Calculated properties

a substrate-free GeO2 film (tetragonal rutile, P42/mnm) with (100) orientation and 6 layers of cations (2×2 cell, with 5 H2O taken up on each face per 51 Å² cell) was studied in r²SCAN+rVV10 (remark: not checked against measurements), where its σ_surf along the 5.75 Å cell vector (tension-positive convention) equals -1.38 N/m, its τ⊥ (surface stress normal to the 5.75 Å cell edge, tension positive) equals -1.73 N/m and its surface shear stress magnitude along the 5.75 Å cell vector equals 0.00 N/m.